DFT results

We ran RPA@PBEsol on TiNb3C4 [Pm-3m, No. 221] (remark: doubtful: it includes the strain energy of another functional's geometry) and found that its ΔEf is -0.74 eV/atom.
When AgInSSe [Cc, No. 9] is calculated with WC (remark: doubtful: it includes the strain energy of another functional's geometry), the ΔEf is -0.39 eV/atom.
We ran PET-OMAD-S (machine-learned potential) on VGa [Cmmm, No. 65] and found that its ΔEf is -0.22 eV/atom.
We ran hybrid DFT (HSE06) on Zn2Sn [Fm-3m] and found that its ΔEf is 0.13 eV/atom.